Calculated properties

Within DFT-r2SCAN, a (10-10) slab of ScPd6Sn2 (space group P-62m) (6.5 Å thick layer) is found to have an electron work function of 4.6 eV.
Within DFT-r2SCAN, a (100) slab of RuCo2Cu (space group I-4m2) (5.3 Å thick layer) is found to have an electron work function of 4.5 eV.
A (110) slab of Au4Si (space group I-42m) (15.9 Å thick layer) was studied in HSEsol, where its electron work function equals 4.5 eV.
Within DFT-r2SCAN, a (001) slab of Fe2Al (space group I41/amd) (11.2 Å thick layer) is found to have an electron work function of 4.6 eV.
Within DFT-r2SCAN, a (100) slab of ordered W0.25Mo0.75C (space group Pmn21) (5.8 Å thick layer) is found to have an electron work function of 4.4 eV.
A (001) slab of Sc6Ru5Ag (space group Immm) (6.7 Å thick layer) was studied in DFT-r2SCAN, where its electron work function equals 4.2 eV.
A (010) slab of Ta5W (space group Cmmm) (20.8 Å thick layer) was studied in DFT-HSE06, where its electron work function equals 5.0 eV.
Within BEEF-vdW, a (100) slab of BaRu2Ge2 (space group Fddd) (11.0 Å thick layer) is found to have an electron work function of 3.9 eV.
Within TASK, the (110) surface of Mo2RhNi (space group Pmmm) (4.4 Å film) is found to have an electron work function of 4.4 eV.
Within DFT-HSE06, a (101) slab of Sc4Zn (space group I4/mmm) (9.6 Å thick layer) is found to have an electron work function of 3.0 eV.
Within DFT-r2SCAN, a (11-20) slab of La2Ni3Ge (space group P-6m2) (8.2 Å thick layer) is found to have an electron work function of 3.5 eV.
Within HSEsol, a (100) slab of CaRhBi (space group Pnma) (7.3 Å thick layer) (remark: doubtful: this k-mesh is coarse for a metal) is found to have an electron work function of 4.0 eV.